Computed values

* OH-terminated α-cristobalite SiO2(101), 4.9 single SiOH/nm², reaction O-TaCl4* + GeH4 → O-TaHCl3* + GeH3Cl (ligand swap with a co-reactant; following O-H* + TaCl5 → O-TaCl4* + HCl; the grafted Ta is bonded to one O and one OH of the surface), 1.63 nm² slab cell: r2SCAN+rVV10 ZPE correction to the activation barrier, relative to the adsorbed state 0.01 eV, ZPE(TS) − ZPE(separated reactants) 0.03 eV, ΔE_ZPE of adsorption, prior to reaction 0.03 eV, ZPE contribution to the overall reaction energy, with reactants and products both at infinite separation 0.00 eV